| Crystal | Symmetry | Theory | Result |
|---|---|---|---|
| Ba₆O₅F | C2/m | DFT-r2SCAN | unscreened plasma frequency 2.87 eV; Fermi velocity vF (rms) 6.01 ×10⁵ m/s; ρ0λ product 36.6 ×10⁻¹⁶ Ω m²; lowest Drude plasma frequency 2.69 eV; ħω_p (max) 3.07 eV; product of resistivity and electron mean free path along the most favourable axis 32.6 ×10⁻¹⁶ Ω m² |
| C₁₆H₁₁Cl₂NO₄ | P1̄ | DFT-HSE06 | computed band gap 3.69 eV |